{"compound": "AsCd2P3Si2", "space_group": "C2", "method": "AMSET without the carriers' screening of phonons (r²SCAN's bands fitted to HSE06's, with spin-orbit coupling)", "n-type carrier mobility at 300 K computed with AMSET [cm²/Vs]": 305, "n-type PF_max at 300 K calculated with AMSET [μW/(cm K²)]": 7.3, "AMSET-predicted Seebeck coefficient α at 300 K for 10¹⁹ cm⁻³ electron doping [μV/K]": -178, "maximum figure of merit zT under electron doping at 300 K using an assumed lattice thermal conductivity": 0.18, "second-best-axis μ_n at 300 K computed with AMSET [cm²/Vs]": 366, "1/τ_POP (electrons, pure crystal, 300 K) [per ps]": 15.3}
{"compound": "La2PbTe4", "space_group": "I-42d", "method": "AMSET without the carriers' screening of phonons (r²SCAN's bands fitted to HSE06's, with spin-orbit coupling)", "n-type carrier mobility at 300 K computed with AMSET [cm²/Vs]": 28, "n-type PF_max at 300 K calculated with AMSET [μW/(cm K²)]": 3.8, "AMSET-predicted Seebeck coefficient α at 300 K for 10¹⁹ cm⁻³ electron doping [μV/K]": -258, "maximum figure of merit zT under electron doping at 300 K using an assumed lattice thermal conductivity": 0.11, "second-best-axis μ_n at 300 K computed with AMSET [cm²/Vs]": 14, "1/τ_POP (electrons, pure crystal, 300 K) [per ps]": 128.9}
{"compound": "chalcopyrite zinc germanium phosphide", "method": "AMSET without the carriers' screening of phonons (r²SCAN's bands fitted to HSE06's, with spin-orbit coupling)", "n-type carrier mobility at 300 K computed with AMSET [cm²/Vs]": 708, "n-type PF_max at 300 K calculated with AMSET [μW/(cm K²)]": 34.1, "AMSET-predicted Seebeck coefficient α at 300 K for 10¹⁹ cm⁻³ electron doping [μV/K]": -277, "maximum figure of merit zT under electron doping at 300 K using an assumed lattice thermal conductivity": 0.66, "second-best-axis μ_n at 300 K computed with AMSET [cm²/Vs]": 564, "1/τ_POP (electrons, pure crystal, 300 K) [per ps]": 6.3}